Simulation summary

Within HSE06, interstitial O near the interface of SiO2 on the polar faces of 4H-SiC (model 3) (5.6 Å into the 4H-SiC from interface 1, the Si face, (0001), of 4H-SiC against SiO2, bonded to 1 C + 2 Si at charge +2, bonded to 4 Si at charge -2) (remark: one site in one model; its depth differs with its charge; this method missed its lab check; includes rebonding) is found to have a 1D configuration coordinate offset ΔQ, charge states 0/-2 of 16.2 amu^½ Å. A substitutional Nb impurity at the Al site in sapphire (aluminium oxide) (spin state with total moment 2 μB for defect charge 0 and 3 μB for defect charge -1) was studied in r2SCAN, where its mass-weighted lattice relaxation ΔQ between the 0 and -1 charge states equals 1.05 amu^½ Å and its maximum ionic displacement between the 0 and -1 charge states equals 0.07 angstrom. near-interfacial N_i defect in an a-HfO2/a-InGaZn4O7 stack (0.6 Å into the amorphous HfO2 from interface 2, bonded to 3 O at charge +5, bonded to 1 Hf + 1 In + 1 O + 1 Zn at charge -1) was studied in HSE06 (remark: one site in one model; one charge is only metastable; includes a wider rearrangement of the stack; its depth differs with its charge; this method missed its lab check; includes rebonding), where its 1D configuration coordinate offset ΔQ, charge states +2/+1 equals 22.1 amu^½ Å. Within DD-r²SCAN, Pd on Zr's site in monoclinic ZrO2 (P21/c) (net spin 1 μB at charge -1 and 0 μB at charge -2, in a metastable form at charge -1) is found to have a mass-weighted lattice relaxation ΔQ between the -1 and -2 charge states of 4.66 amu^½ Å and a maximum ionic displacement between the -1 and -2 charge states of 0.38 angstrom. Within r2SCAN, a substitutional N impurity at the O site in cubic yttrium(III) oxide (spin state with total moment 1 μB for defect charge 0 and 0 μB for defect charge -1) is found to have a mass-weighted lattice relaxation ΔQ between the 0 and -1 charge states of 2.09 amu^½ Å and a maximum ionic displacement between the 0 and -1 charge states of 0.12 angstrom. Ga on Si's site next to S on Si's site in diamond cubic Si (Fd-3m) (net spin 0 μB at charge +1 and 1 μB at charge 0) was studied in r2SCAN, where its mass-weighted lattice relaxation ΔQ between the +1 and 0 charge states equals 0.79 amu^½ Å and its maximum ionic displacement between the +1 and 0 charge states equals 0.06 angstrom. Cu on Zn's site next to a vacancy of Zn in wurtzite ZnO (P63mc) (net spin 2 μB at charge -1 and 1 μB at charge -2, in a metastable form at charge -1) was studied in r2SCAN, where its mass-weighted lattice relaxation ΔQ between the -1 and -2 charge states equals 1.76 amu^½ Å and its maximum ionic displacement between the -1 and -2 charge states equals 0.15 angstrom. an As vacancy near the interface of Al2O3 on As-terminated In0.5Ga0.5As(001) (6.8 Å into the In0.5Ga0.5As from interface 1, the upper As-terminated (001) face of In0.5Ga0.5As against Al2O3, at a site bonded to 2 Ga + 2 In) was studied in HSE06 (remark: one site in one model; one charge is only metastable; this method missed its lab check; includes rebonding), where its 1D configuration coordinate offset ΔQ, charge states +3/+1 equals 18.0 amu^½ Å. A substitutional Ta impurity at the Ga site in GaP (gallium(III) phosphide) (spin state with total moment 2 μB for defect charge 0 and 1 μB for defect charge -1) was studied in HSE06 (remark: the spin is unsure), where its mass-weighted lattice relaxation ΔQ between the 0 and -1 charge states equals 0.96 amu^½ Å and its maximum ionic displacement between the 0 and -1 charge states equals 0.04 angstrom. Within HISS, a substitutional Zn impurity at the Ge site in rutile germanium oxide (net spin moment: 2 μB for charge 0, 1 μB for charge -1, metastable defect configuration for charge 0) is found to have a mass-weighted lattice relaxation ΔQ between the 0 and -1 charge states of 3.46 amu^½ Å and a maximum ionic displacement between the 0 and -1 charge states of 0.23 angstrom. Within HISS, an O vacancy in C-type scandium(III) oxide (spin state with total moment 0 μB for defect charge +2 and 1 μB for defect charge +1) is found to have a mass-weighted lattice relaxation ΔQ between the +2 and +1 charge states of 2.04 amu^½ Å and a maximum ionic displacement between the +2 and +1 charge states of 0.15 angstrom. A substitutional N impurity at the O site in rhombohedral lanthanum aluminum oxide (R-3c, rhombohedral) (spin state with total moment 2 μB for defect charge +1 and 1 μB for defect charge 0) was studied in DD-r²SCAN (remark: one charge is never the lowest (negative U); the spin is unsure), where its mass-weighted lattice relaxation ΔQ between the +1 and 0 charge states equals 2.57 amu^½ Å and its maximum ionic displacement between the +1 and 0 charge states equals 0.12 angstrom. Within HISS, a Te vacancy in ZnTe (zinc telluride) (spin state with total moment 1 μB for defect charge +1 and 0 μB for defect charge 0) (remark: one charge is never the lowest (negative U)) is found to have a mass-weighted lattice relaxation ΔQ between the +1 and 0 charge states of 13.57 amu^½ Å and a maximum ionic displacement between the +1 and 0 charge states of 1.32 angstrom. A substitutional Ti impurity at the Hf site in ordered Hf0.5Zr0.5O2 (Pc, monoclinic) (spin state with total moment 0 μB for defect charge 0 and 1 μB for defect charge -1) was studied in r2SCAN, where its mass-weighted lattice relaxation ΔQ between the 0 and -1 charge states equals 1.66 amu^½ Å and its maximum ionic displacement between the 0 and -1 charge states equals 0.15 angstrom. Within r2SCAN, a substitutional Tc impurity at the Al site in AlN (aluminum nitride) (spin state with total moment 5 μB for defect charge -1 and 4 μB for defect charge -2) is found to have a mass-weighted lattice relaxation ΔQ between the -1 and -2 charge states of 3.16 amu^½ Å and a maximum ionic displacement between the -1 and -2 charge states of 0.29 angstrom. Within HSE06, Zn on Al's site near the interface of amorphous Al2O3 on amorphous InGaZn4O7 (1.9 Å into the amorphous Al2O3 from interface 2, at a site bonded to 5 O) (remark: one site in one model; the glass itself may hold the carrier; involves a charge at which the stack's own anions bond to each other; not converged with the cell's size; this method missed its lab check; includes rebonding) is found to have a 1D configuration coordinate offset ΔQ, charge states +1/-1 of 20.8 amu^½ Å.